Simulation summary

r²SCAN predicts that a Si vacancy near the interface of a HfO₂/SiO₂ stack on Si(001) (interface 1 (SiO₂ on the upper Si(001) face), 3.0 Å into the Si) (remark: one site in one model; shallow levels aren't counted; a nearby site is lower; a lower state of another sort isn't counted) has a charge state of lowest formation energy with E_F at the silicon valence band edge of 1 e and a stable charge state at the Si CBM of -2 e.